C12H36Cl2MoP4 in I-42m was studied in r2SCAN+rVV10, where its occupation n_4d per Mo atom equals 5.3, its molybdenum 4d band centre (filled states only, valence band top at zero) equals -1.71 eV, its occupation n_2p per C atom equals 3.6, its occupation n_3p per P atom equals 2.9, its occupation n_1s per H atom equals 0.6 and its hydrogen 1s band centre (filled states only, valence band top at zero) equals -6.52 eV.